DFT results

Formula & Symmetry & Case & Theory & Density of states within about 0.2 eV of the Fermi level [states/eV per atom] & Energy relative to the unstrained cell [meV/atom] & Mean in-plane stress, positive in tension [GPa] \\
\hline
Ti3NbN4 & No. 139 & under biaxial strain of +1% in the (110) plane, other dimensions fixed & PBE & 0.460 & 3.535 & 6.523 \\